Calculated properties

r2SCAN predicts that cubic MgBe13 in Fm-3c has a theoretical band gap of 0.00 eV.
r2SCAN predicts that triclinic K2CaCr2O8·2H2O in P-1 has a theoretical band gap of 3.32 eV.
r2SCAN predicts that NaPuMoO4(SO4) in I-4 has a theoretical band gap of 0.51 eV.
r2SCAN predicts that orthorhombic MoPdPt in Imm2 has a theoretical band gap of 0.00 eV.
r2SCAN predicts that monoclinic KNa2PbF8 in P2/m has a theoretical band gap of 2.47 eV.
r2SCAN+rVV10 gives triclinic C26H26Cl4P2W in P-1 a theoretical band gap of 1.05 eV.
HSE06 predicts that orthorhombic FeC6N2H4Br2 in Pmc2_1 has a theoretical band gap of 2.32 eV.
r2SCAN+rVV10 predicts that monoclinic Na2ThUSe4 in P2/m has a theoretical band gap of 0.00 eV.
HSE06 gives monoclinic C8H20Cl3NPd in C2/m a theoretical band gap of 3.35 eV.
r2SCAN predicts that cubic Pd6BBi2 in Fm-3m has a theoretical band gap of 0.00 eV.
r2SCAN predicts that rhombohedral Pa4AmO10 in R-3m has a theoretical band gap of 0.00 eV.
r2SCAN gives BaNi2Bi2 in C2/m a theoretical band gap of 0.00 eV.
HSE06 predicts that cubic ScNiIrSn in F-43m has a theoretical band gap of 0.23 eV.
HSE06 predicts that rhombohedral GaNbF6 in R-3 has a theoretical band gap of 4.26 eV.
GW (G0W0@r2SCAN) gives trigonal Mg3Ta6O11 in P-3m1 a theoretical band gap of 1.43 eV.
r2SCAN predicts that monoclinic Au2Zn8Sn in C2/m has a theoretical band gap of 0.00 eV.
r2SCAN predicts that tetragonal SrMg2PtAu in I4mm has a theoretical band gap of 0.00 eV.
HSE06 predicts that Fe2Pd8Sn in C2/m has a theoretical band gap of 0.00 eV.
r2SCAN+U+rVV10 predicts that monoclinic Ca2AgMnCl8 in P2/m has a theoretical band gap of 0.00 eV.
r2SCAN predicts that monoclinic Nb2W6Mo3 in C2/m has a theoretical band gap of 0.00 eV.
HSE06 gives triclinic C12H12F3NO3S in P1 a theoretical band gap of 5.02 eV.
r2SCAN+rVV10 gives orthorhombic Rb4Nb2OS10 in Pca2_1 a theoretical band gap of 1.80 eV.
HSE06 gives Na3LiNp2O6 in P-1 a theoretical band gap of 3.29 eV.
r2SCAN gives HfTiPd in P4/nmm a theoretical band gap of 0.00 eV.